First-principles data

Within r2SCAN+rVV10, rocksalt-structured Zn₀.₆₇Mg₀.₃₃O with substitutional Si (4.17% of cation sites) and charge-compensating cation vacancies (4.17% of cation sites) (zero stress, one Zn₂₈Mg₁₆Si₂O₄₈ special quasirandom structure (SQS)) is found to have an effective coordination number of Zn of 5.9, a mean bond length around Zn of 2.114 Å, an effective coordination number of Mg of 5.8, a mean bond length around Mg of 2.091 Å, an effective coordination number of Si of 5.9 and a mean bond length around Si of 1.824 Å.
rock salt ZnS with Mg on 33.3% of the cation sites (stress-free, one quasi-random Zn32Mg16S48 cell) was studied in r2SCAN+rVV10, where its effective coordination number of Zn equals 6.0, its mean bond length around Zn equals 2.532 Å, its effective coordination number of Mg equals 6.0, its mean bond length around Mg equals 2.573 Å, its effective coordination number of S equals 6.0 and its mean bond length around S equals 2.545 Å.
anatase TiO2 with 1 Zn for Ti and 2 interstitial H in 16 formula units (lowest arrangement found, stress-free, space group P1) was studied in r2SCAN+rVV10 (remark: not checked against measurements), where its effective coordination number of Zn equals 5.7, its maximum atomic displacement of Zn relative to its ideal position equals 0.04 Å, its maximum atomic displacement of O relative to its ideal position equals 0.52 Å, its mean bond distance around H equals 0.978 Å, its minimum bond length around H equals 0.976 Å and its effective coordination number of H equals 1.
Zn/Nb-substituted SrZrO₃ in the perovskite structure (1 Zr-site Zn and 2 Zr-site Nb per 8 f.u.) (lowest-energy configuration in the search, zero-stress geometry, symmetry P1̄) was studied in r2SCAN+rVV10 (remark: not checked against measurements), where its effective coordination number of Zn equals 5.8, its maximum atomic displacement of Zn relative to its ideal position equals 0.00 Å, its mean bond distance around Nb equals 1.988 Å, its minimum bond length around Nb equals 1.944 Å, its effective coordination number of Nb equals 5.9 and its maximum atomic displacement of Nb relative to its ideal position equals 0.00 Å.
wurtzite-type Zn₀.₆₇Mg₀.₃₃O with strontium substituted on 16.7% of the cation sites (zero stress, one Zn₂₄Mg₁₆Sr₈O₄₈ special quasirandom structure (SQS)) was studied in r2SCAN+rVV10, where its effective coordination number of Zn equals 4.0, its mean bond length around Zn equals 1.986 Å, its effective coordination number of Mg equals 4.0, its mean bond length around Mg equals 1.988 Å, its effective coordination number of Sr equals 4.2 and its mean bond length around Sr equals 2.353 Å.
zinc blende ZnO with Se on 4.17% of the anion sites (stress-free, Zn48O46Se2 cell) was studied in r2SCAN+rVV10, where its effective coordination number of Zn equals 3.9, its mean bond length around Zn equals 1.975 Å, its effective coordination number of O equals 4.0, its mean bond length around O equals 1.971 Å, its effective coordination number of Se equals 4.0 and its mean bond length around Se equals 2.339 Å.